Task: estimate the DFT-HSE06 result for InB2AlP4 (Pm).
Answer: mean atomic volume 17 Å³ per atom

Task: estimate the PET-OMAD-S (machine-learned potential) result for AgLuSrS₃ (Cmcm, orthorhombic).
Answer: heat of formation -1.6 eV/atom

Q: What does SevenNet-l3i5 (machine-learned potential) give for CsNbF3 (Pm-3m)?
A: The highest zone-center phonon frequency of the computed cell is 355.4 1/cm.

Q: What does r²SCAN+rVV10+SOC give for Hg₄Cd₂STe₅ (P3m1, trigonal)?
A: The heat of formation is -0.3 eV/atom.

Task: estimate the TPSS result for ZrTa₂CN₂ (P3m1, trigonal).
Answer: N(E) within ~0.2 eV of EF 0.396 states/eV per atom

Task: estimate the optB88-vdW result for PtZrSe₂Te₂ (C2/m, monoclinic).
Answer: N(E) within ~0.4 eV of EF 0.282 states/eV per atom

Task: estimate the DFT-r2SCAN result for CoIrCeO₆ (P312, trigonal).
Answer: magnetic moment per atom 0.2 μ_B/atom

Q: What does HSE06+D3(BJ) give for ScLuCF₂ (C2/m, monoclinic) (remark: doubtful)?
A: The hole conductivity effective mass (directional harmonic mean) is 0.847 m0.

Q: What does DFT-PBEsol give for AgPdSc₂ (Fm-3m, cubic)?
A: The B0 is 108 GPa.

Q: What does DFT-PBEsol give for RuMn₂C₆N₆ (P-31m, trigonal) (remark: not the ground state)?
A: The magnetic moment per atom is 0.7 μ_B/atom.

Q: What does DFT-PBEsol give for WTiGeSi₃ (C2, monoclinic)?
A: The B0 is 177 GPa.

Q: What does DFT-HSE06 give for C54 TiSi₂ (Fddd, orthorhombic) (uniaxial strain ∥ [001]: -1.2%)?
A: The N(E) within ~0.2 eV of EF is 0.292 states/eV per atom.

Q: What does SCAN+rVV10 give for Rb₂TeO₄ (I4/mmm, tetragonal)?
A: The hole conductivity effective mass (directional harmonic mean) is 2.324 m0.

Q: What does HISS give for Al₆P₂AsSb₃ (P3m1, trigonal) (under biaxial strain of -3% in the (11-20) plane)?
A: The mean atomic volume is 24 Å³ per atom.

Task: estimate the DFT-r2SCAN result for ZrSi (F-43m, cubic).
Answer: relative energy vs. the Cmcm polymorph 1318 meV atom⁻¹

Task: estimate the PET-OMAD-S (machine-learned potential) result for AlWO₄ (Cmmm, orthorhombic) ((001) biaxial strain, ε∥ = +2%, ε⊥ = 0).
Answer: energy difference ΔE with respect to the unstrained lattice 13.72 meV atom⁻¹ and average in-plane stress (tensile positive) 10.44 GPa

Task: estimate the AM05 result for GaAgMg₂Ba (I4mm, tetragonal) (remark: doubtful: it relaxed to a cell whose proportions differ from the given one's by over 8%).
Answer: N(E) within ~0.2 eV of EF 0.848 states/eV per atom

As measured, ZrH2 (I4/mmm) has a bulk modulus of 125 GPa.
Task: estimate the DFT-PBEsol result for epsilon-ZrH2 (I4/mmm).
Answer: B0 141 GPa

Task: estimate the DFT-HSE06 result for Cu2Sb-type AlMnGe (P4/nmm, tetragonal) (remark: doubtful; without LO-TO splitting).
Answer: highest phonon wavenumber at q = 0 (without LO–TO splitting) 325 1/cm

Q: What does vdW-DF3-opt1 give for Ru₂LaGeAs (I4mm, tetragonal)?
A: The heat of formation is -0.7 eV/atom.

Q: What does GW (G0W0@PBEsol) give for ScSb₃Se₆ (R3m, rhombohedral)?
A: The theoretical bandgap energy is 0.6 eV.

Task: estimate the Stillinger-Weber (force field) result for HgCd₄Se₂Te₃ (R3m, rhombohedral).
Answer: B0 46 GPa

Task: estimate the DFT-HSE06 result for AlGaNAs (Cc, monoclinic).
Answer: theoretical minimum direct band gap 2.180 eV and hole conductivity effective mass (directional harmonic mean) 1.310 m0

In experiments on CrO2 (P42/mnm), the formation enthalpy is -598 kJ/mol (298 K).
Q: What does RPA@r²SCAN give for fluorite-type CrO₂?
A: The heat of formation is -1.8 eV/atom.